Computed values

formula	space group	case	method	remark	result
calcium ferrite-type MgAl2O4	Pnma	Mg on Al's site, site 4c at 0.06 0.25 0.38, in the growth that favours it most	r2SCAN with HSE06 band edges	further charges may be stable	formation energy in the 0 charge state with the Fermi level at the valence band maximum 1.47 eV; formation energy in the -1 charge state with the Fermi level at the valence band maximum 3.00 eV
Mo6SrS8	R-3, No. 148	dilute solid solution of copper	r²SCAN	it replaces Sr	solution enthalpy at the solid solubility limit 1.16 eV; solute misfit volume -3.1 Å³ per solute atom
AgCuHgSiS4	I-4	F on S's site	HSE	-	transition level ε(-/+) measured from the VBM 1.29 eV; transition level ε(-/+) measured down from the CBM 0.17 eV
strontium vanadate fluorapatite (Sr5V3O12F)	-	oxygen-on-fluorine antisite	r2SCAN with HSE06 band edges	further charges may be stable	transition level ε(-/0) measured from the VBM 2.80 eV; transition level ε(-/0) measured down from the CBM 2.87 eV